Computed values

At the rev-vdW-DF2 level, an ordered monolayer of the sulfonic acid C12H26O3S (R-SO3H → RSO3* + ½ H2, R = dodecyl) on clean Al(111) (4.15 molecules per nm², 2 per cell) (remark: not checked against measurements) shows a work function of the surface without the monolayer of 4.23 eV.